Calculated properties

Formula; Symmetry; Method; Remark; Result
InPd12Sb3; P4/mmm; r²SCAN; -; "average Bader volume per Pd atom 16.0 Å³; average Bader volume per In atom 14.9 Å³; average Bader volume per Sb atom 17.1 Å³"
CaMoO3; P-1; r²SCAN+U; -; "conduction-band effective mass along the [1−10] axis 0.67 m_0; me*[001] 17 m_0"
Ni3O6Tl; C2/m; r²SCAN+U; -; V/N 11.8 Å³ per atom
C12H16O3S; P2_1; r²SCAN+rVV10; -; "E above hull 191 meV atom⁻¹; E_coh 4.63 eV per atom; mass per unit volume 1.43 g/cm^3"
AuPdZn6; C2/m; r²SCAN; -; "elastic tensor component C11 189 GPa; elastic tensor component C12 114 GPa; elastic tensor component C13 68.7 GPa; elastic tensor component C22 164 GPa; elastic tensor component C23 81.2 GPa; elastic tensor component C33 154 GPa"
CaCl6TlY; P-31c; r²SCAN+rVV10; -; calculated energy gap 4.61 eV
Br6CsSrU; P-31c; HSE; -; magnitude of the largest U magnetic moment within atomic spheres 2.79 Bohr magnetons
Br4KSTa; C2; r²SCAN+rVV10; -; "electron density-of-states effective mass 2.0 m_0; effective density of states in the conduction band at room temperature 7e+19 cm^-3; splitting between the lowest and second-lowest conduction bands 0.35 eV; hole effective mass mh* 2.6 m_0; hole DOS effective mass 6.0 m_0; Nv at room temperature 3.7e+20 cm^-3"
TiS (titanium monosulphide); Pnma; HSE; -; calculated energy gap 0.00 eV
TaIr; Pmma; r²SCAN; -; density of states at the Fermi level 0.70 per eV per atom
Al3Cu4GaLa2; P-4m2; r²SCAN; -; "n(Ga 4s) per atom summed over filled states 1.2; band center ε_4s − EF of occupied Ga states -6.30 eV; n(Ga 4p) per atom summed over filled states 2.4; band center ε_4p − EF of occupied Ga states -2.71 eV; n(Al 3p) per atom summed over filled states 2.4; band center ε_3p − EF of occupied Al states -2.37 eV"
Cu3Pd2Sc; C2/c; r²SCAN; -; formation energy from the elements -0.39 eV per atom
O7PbZr3; P2_1/m; r²SCAN shifted to the HSE06 gap; -; "index of refraction at 589 nm almost perpendicular to the ab-plane 2.13; nb(589 nm) 2.13; refractive index for 589 nm light polarised at an angle of 4° to the a-axis 2.15"
CsF12In3Tl2; R-3m; r²SCAN; -; "electron density-of-states effective mass 0.70 m_0; effective density of states in the conduction band at room temperature 1.5e+19 cm^-3; splitting between the lowest and second-lowest conduction bands 1.53 eV; hole effective mass mh* 25 m_0; hole DOS effective mass 30 m_0; Nv at room temperature 4.1e+21 cm^-3"
BaCa2LaPd; P4/mmm; r²SCAN; metallic, and in good metals electrons carry most of the heat; "Pugh's ductility index (B/G) 1.85; longitudinal wave speed cL 3.46 km/s; transverse acoustic velocity 1.94 km/s; mean sound velocity vm 2.16 km/s; Debye temperature θD 189 K; amorphous limit of the lattice thermal conductivity 0.35 W/(m·K)"
BaIrO6Sr2; P2_1/c; r²SCAN; -; "maximum sphere-projected spin moment 1.19 Bohr magnetons; min E(other magnetic orders) − min E(altermagnetic orders) -6.5 meV per magnetic atom"
CuC10N2H8Br4; P-1; r²SCAN+rVV10; -; "E above hull 298 meV atom⁻¹; E_coh 4.66 eV per atom; mass per unit volume 2.65 g/cm^3"
InPt2Sr; Pmma; r²SCAN; -; formation energy from the elements -0.77 eV per atom
As4Nd2O9; P-1; r²SCAN; -; "average Bader volume per Nd atom 16.2 Å³; average Bader volume per As atom 19.0 Å³; average Bader volume per O atom 14.5 Å³"
BaCdF6Mg; Imma; r²SCAN; -; "mean net atomic charge of Ba from Bader analysis 1.75 e; mean net atomic charge of Mg from Bader analysis 1.79 e; mean net atomic charge of Cd from Bader analysis 1.52 e; mean net atomic charge of F from Bader analysis -0.84 e"
Ba3O7Sn2; Cmmm; r²SCAN+rVV10; -; "n(Ba 5p) per atom summed over filled states 5.9; occupied Ba 5p band center relative to the valence band maximum -10.83 eV; n(Sn 5s) per atom summed over filled states 0.6; occupied Sn 5s band center relative to the valence band maximum -6.58 eV; n(Sn 5p) per atom summed over filled states 0.9; occupied Sn 5p band center relative to the valence band maximum -3.88 eV"
NaTe4TiV; P1; r²SCAN+rVV10; -; formation energy from the elements -0.78 eV per atom
C18H18AuN6NaO2S6; P-1; r²SCAN+rVV10; -; "O quadrupolar coupling magnitude 8.42 MHz; highest pure quadrupole resonance frequency of oxygen 2.46 MHz"
CoNi5Sc6; Cmmm; r²SCAN; -; density of states at the Fermi level 0.52 per eV per atom